Calculated properties

Calculations on AgRu2Ta (I-4m2) with MACE-MPA-0 (machine-learned potential) yield a formation enthalpy of 0.16 eV/atom.
Calculations on vacancy-ordered double perovskite rubidium hafnium chloride (Fm-3m) with r2SCAN yield an average volume per atom of 29.2 A^3/atom.